Calculated properties

With DD-PBE0 on HSE06 geometries, we obtain for Rh on Ga's site in InGaZnO4 (P2/m) (Ga and Zn ordered in rows, charge 0, spin 1, about Cs symmetry) a net spin on all the Ga atoms of 0.01 electrons, a net spin on all the In atoms of 0.00 electrons, a net spin on all the O atoms of 0.48 electrons, a net spin on all the Rh atoms of 1.48 electrons and a net spin on all the Zn atoms of 0.03 electrons.